DFT results

intermetallic SrMgPd (space group Pnma) by HSE (remark: doubtful: it includes the strain energy of another functional's geometry) → formation energy -0.61 eV/atom
magnesium silver chloride (MgAgCl3) (space group R-3) by HSE → formation energy -1.44 eV/atom
cadmium tin telluride (CdSn4Te5) (space group I4/m) by r²SCAN (remark: doubtful: it includes the strain energy of another functional's geometry) → formation energy -0.28 eV/atom
intermetallic MnFeNi6 (space group P4/mmm) by MS1 (remark: doubtful: it includes the strain energy of another functional's geometry) → formation energy -0.17 eV/atom
RuOs3P2O10 (space group C2/m) by GGA-PBEsol → formation energy -1.02 eV/atom
intermetallic Fe6Pt2PdNi (space group P4mm) by SOGGA (remark: doubtful: it includes the strain energy of another functional's geometry) → formation energy -0.05 eV/atom
TiMo2S3Se3 (space group Cm) by rMS-RPBEl (remark: doubtful: it includes the strain energy of another functional's geometry) → formation energy -0.73 eV/atom
potassium barium mercury antimonide (KBaHgSb) (space group F-43m) by PET-OMat-S (machine-learned potential) → formation energy -0.66 eV/atom
ZnGa2S2TeSe (space group P1) by GGA-PBEsol → formation energy -0.60 eV/atom
zirconium molybdenum selenide (ZrMo2Se6) (space group P-31c) by rev-vdW-DF2 → formation energy -0.71 eV/atom
intermetallic MgAg2In (space group Fm-3m) by MS-B86bl (remark: doubtful: it includes the strain energy of another functional's geometry) → formation energy -0.22 eV/atom
intermetallic Ti2PtPdGa2 (space group P-6m2) by SCAN+rVV10 (remark: doubtful: it includes the strain energy of another functional's geometry) → formation energy -0.90 eV/atom
Cu2HfSSe2 (space group C2/m) by r2SCAN+D3(BJ) (remark: doubtful: it includes the strain energy of another functional's geometry) → formation energy -0.91 eV/atom
ordered Al0.5Ga1.5S3 (space group Cm) by r2SCAN+D3(BJ) (remark: doubtful: it includes the strain energy of another functional's geometry) → formation energy -0.96 eV/atom
intermetallic Sr2Pd (space group Pnma) by optPBE-vdW (remark: doubtful: it includes the strain energy of another functional's geometry) → formation energy -0.50 eV/atom
molybdenum chromium arsenide (MoCrAs4) (space group Cm) by LDA (remark: doubtful: it includes the strain energy of another functional's geometry) → formation energy -0.24 eV/atom